{"compound": "Gd3Cu2ZnSb4", "space_group": "I-42d", "method": "r2SCAN", "heat of formation [eV/atom]": -0.74}
{"compound": "Sr2O2F2", "space_group": "C2/m", "method": "r2SCAN", "heat of formation [eV/atom]": -3.10}
{"compound": "Mo8BrF47", "space_group": "I4mm", "method": "HSE06+D3", "heat of formation [eV/atom]": -2.40}
{"compound": "PtCa2N2", "space_group": "Immm", "method": "r²SCAN+rVV10", "heat of formation [eV/atom]": -0.76}
{"compound": "ordered Bi2Te2.5S0.5", "space_group": "Cm", "method": "r²SCAN+rVV10", "heat of formation [eV/atom]": -0.27}
{"compound": "Mo27Si36C", "space_group": "Imm2", "system": "no spin", "method": "r2SCAN", "heat of formation [eV/atom]": -0.35}
{"compound": "ordered Ag2Te0.5Se2.5", "space_group": "P1", "method": "r²SCAN+rVV10", "heat of formation [eV/atom]": 0.01}
{"compound": "GaSrN", "space_group": "P21/m", "system": "no spin", "method": "r2SCAN", "heat of formation [eV/atom]": -0.72}
{"compound": "Ru4VSi3", "space_group": "Im-3m", "method": "r2SCAN", "heat of formation [eV/atom]": -0.64}
{"compound": "Tc3Th5", "space_group": "P63/mcm", "method": "r²SCAN+rVV10", "heat of formation [eV/atom]": -0.16}
{"compound": "Sn11AgO24", "space_group": "P2/m", "method": "r2SCAN", "heat of formation [eV/atom]": -1.67}
{"compound": "orthorhombic WTe2", "method": "r²SCAN+rVV10", "heat of formation [eV/atom]": -0.12, "experiment": "formation enthalpy = -38 kJ/mol, or -0.131 eV/atom (single crystal, 298.15 K, fluorine combustion calorimetry)"}
{"compound": "HgSb2", "space_group": "P-3m1", "method": "r²SCAN+rVV10", "heat of formation [eV/atom]": 0.04}
{"compound": "ReC4O4Cl", "space_group": "P21/c", "method": "r²SCAN+rVV10", "heat of formation [eV/atom]": -0.85}
{"compound": "Sn2Te3", "space_group": "Pnma", "method": "vdW-DF3-opt2", "heat of formation [eV/atom]": -0.18}
{"compound": "PtAu2", "space_group": "P-3m1", "method": "r2SCAN", "heat of formation [eV/atom]": 0.01}
{"compound": "VMoC", "space_group": "P3m1", "method": "r2SCAN", "heat of formation [eV/atom]": -0.34}
{"compound": "Pd2BaGeAs", "space_group": "I4/mmm", "method": "r2SCAN", "heat of formation [eV/atom]": -0.78}
{"compound": "Zr36C", "space_group": "P-3m1", "system": "no spin", "method": "r2SCAN", "heat of formation [eV/atom]": -0.04}
{"compound": "Zr4C2O", "space_group": "C2/m", "method": "r²SCAN+rVV10", "heat of formation [eV/atom]": -1.46}
{"compound": "Bi2La2Ca", "space_group": "I4/mmm", "method": "r²SCAN+rVV10", "heat of formation [eV/atom]": -1.05}
{"compound": "Ba3PbO4", "space_group": "Pmn21", "method": "r2SCAN", "heat of formation [eV/atom]": -2.41}
{"compound": "defect pyrochlore W2CsO6", "method": "r2SCAN", "heat of formation [eV/atom]": -2.35}
{"compound": "Ga3SiCN3", "space_group": "P3m1", "method": "r²SCAN+rVV10", "heat of formation [eV/atom]": -0.62}
{"compound": "Li2Nb4O11", "space_group": "C2/c", "method": "r²SCANh", "heat of formation [eV/atom]": -2.81}
{"compound": "Sr2Ba2As2O", "space_group": "I4/mmm", "method": "r2SCAN", "heat of formation [eV/atom]": -1.88}
{"compound": "InB3O6", "space_group": "C2", "method": "r2SCAN", "heat of formation [eV/atom]": -2.37}
{"compound": "Li2Ti4O9", "space_group": "P-3c1", "method": "HSE06", "heat of formation [eV/atom]": -3.02}
{"compound": "AuLa", "space_group": "Cmcm", "method": "r2SCAN", "heat of formation [eV/atom]": -0.90}
{"compound": "M-type hexaferrite Fe12BaO19", "method": "r²SCAN+U", "heat of formation [eV/atom]": -1.81}
{"compound": "CuLiCl4", "space_group": "P21/c", "method": "r²SCAN+rVV10", "heat of formation [eV/atom]": -1.10}
{"compound": "TiAg2O3", "space_group": "C2/c", "method": "HSE06", "heat of formation [eV/atom]": -1.61}